First-principles data

Compound  System  Theory  Remark  ω$_{harm}$ (intensity-weighted mean) [1/cm]
H–Si(111) (one Si–H bond per surface Si)  band of the skeletal bend at N bonded to two C and Hf (mixed with the skeletal bend at Hf bonded to three N and Si; 3 modes per cell) at the reacting site after the step Si-H* + Hf(NEtMe)4 → Si-Hf(NEtMe)3* + HNEtMe, 1.2 nm² cell  PBEsol  the product may have lower forms  403